With HISS, we obtain for a regular C-C bond near the interface of SiO2 on the polar faces of 4H-SiC (model 4) (1.1 Å into the 4H-SiC from interface 1, the Si face, (0001), of 4H-SiC against SiO2, total charge 0, reaction: C-C + H2O → C-OH + H-C) (remark: one path at one site in one model; not checked against measurements) an energy of the transition state relative to the neutral site alone and H2O in the gas of 3.65 eV and an energy of the final state relative to the neutral site alone and H2O in the gas of 1.24 eV.